r²SCAN+rVV10 run on 6-atom Ni cluster on the bare TiN(100) surface, lowest heaped or upright form finished: shortest Ni-Ni distance within the cluster = 2.28 Å, shortest distance to a surface N atom = 1.82 Å, net Bader charge on the cluster = -0.59 e, net Hirshfeld spin moment on the cluster = 2.1 μB, adhesion energy against the free cluster frozen in this shape (positive if bound) = 8.71 eV